{"compound": "substitutional carbon (C_O) with additional hydrogen near the a-HfO2/a-In3GaZn2O8 heterointerface", "system": "at a depth of 0.5 Å in amorphous In3GaZn2O8 from interface 1", "method": "TASK", "remark": "one site in one model; one charge is only metastable; the glass itself may hold the carrier; the passivant doesn't stay bonded at the defect; includes a wider rearrangement of the stack; the same calculation in HSE06 missed its lab check", "defect level (+3/+2) above EV of a-In3GaZn2O8 [eV]": 2.34}
{"compound": "substitutional nitrogen (N_O) with additional hydrogen near the a-Al2O3/a-In3GaZn2O8 heterointerface", "system": "at a depth of 6.9 Å in amorphous In3GaZn2O8 from interface 1", "method": "DFT-r2SCAN", "remark": "one site in one model; one charge is only metastable; the glass itself may hold the carrier; includes a wider rearrangement of the stack; an unsure charge correction; its depth differs with its charge; the same calculation in HSE06 missed its lab check", "defect level (+5/+4) above EV of a-In3GaZn2O8 [eV]": 1.28}